Computed values

Q: What does mBEEF give for Y2VAsO8 (#119)?
A: The E_form is -3.02 eV per atom.

Task: estimate the r2SCAN result for TlInCdGeSe4 (#23).
Answer: E_form -0.48 eV per atom

Q: What does vdW-DF-cx give for Ti3Nb (#38) (remark: doubtful: it includes the strain energy of another functional's geometry)?
A: The E_form is 0.05 eV per atom.

Q: What does r2SCAN give for Ba3SrO8 (#69)?
A: The E_form is -2.07 eV per atom.

Task: estimate the SevenNet-l3i5 (machine-learned potential) result for Ag2IrF6 (#162).
Answer: E_form -1.34 eV per atom

Q: What does PBEsol give for GaSn2As (I-42d)?
A: The E_form is -0.02 eV per atom.

Q: What does r²SCAN+D3(BJ)-ATM give for Cs2VF4 (I4/mmm) (remark: not the ground state)?
A: The E_form is -3.06 eV per atom.

Task: estimate the PET-OMat-S (machine-learned potential) result for TiNb2Mo (#216).
Answer: E_form 0.00 eV per atom